Formula	Case	Theory	Remark	Result
amorphous In-Ga-Zn oxide (In:Ga:Zn = 3:2:1)	O atom (bonded to 1 Ga and 3 Zn; 3.93 Å from the defect) at interstitial H (charge -1; as H on metal; nearest metals Zn at 1.7 Å, Zn at 1.8 Å, Ga at 3.1 Å, Zn at 3.1 Å and Ga at 3.2 Å)	r²SCAN	such values missed their lab check; a learned potential made the glass; usually not the lowest form at this charge	¹⁷O quadrupolar coupling constant C_Q -2.14 MHz; asymmetry ηQ of the quadrupole coupling tensor 0.61
amorphous In-Zn mixed oxide with a molar In-to-Zn ratio of 5:1	O atom (bonded to 3 In and 1 Zn; 3.09 Å from the defect) at an O vacancy holding one H (charge +1; as H on metal; the missing O was bonded to 2 In and 1 Zn; nearest metals Zn at 1.9 Å, In at 2.2 Å, In at 2.6 Å, Zn at 2.7 Å and In at 3.3 Å)	r²SCAN	such values missed their lab check; a learned potential made the glass; includes a lasting rearrangement of the glass	¹⁷O quadrupolar coupling constant C_Q 3.87 MHz; asymmetry ηQ of the quadrupole coupling tensor 0.33
amorphous In-Ga mixed oxide with a molar In-to-Ga ratio of 1:5	O atom (bonded to 3 In and 1 Ga; to 2 In and 1 Ga without the defect; 3.16 Å from the defect) at an O vacancy holding one H (charge -1; as H on metal; the missing O was bonded to 1 In and 2 Ga; nearest metals Ga at 1.7 Å, In at 1.9 Å, Ga at 2.1 Å, Ga at 3.1 Å and Ga at 3.6 Å)	LAK on r2SCAN geometries	such values missed their lab check; a learned potential made the glass; metals trap two of the electrons, and in HSE06 such forms are almost never as stable as charge +1	¹⁷O quadrupolar coupling constant C_Q -3.53 MHz
amorphous Ga-Zn oxide (Ga:Zn = 1:5)	O atom (bonded to 4 Zn; 2.62 Å from the defect) at interstitial H (charge -1; as H on metal; nearest metals Zn at 1.6 Å, Zn at 1.7 Å, Zn at 3.1 Å, Zn at 3.5 Å and Ga at 3.5 Å)	r²SCAN	such values missed their lab check; a learned potential made the glass; usually not the lowest form at this charge; includes a lasting rearrangement of the glass	¹⁷O quadrupolar coupling constant C_Q 2.48 MHz; asymmetry ηQ of the quadrupole coupling tensor 0.61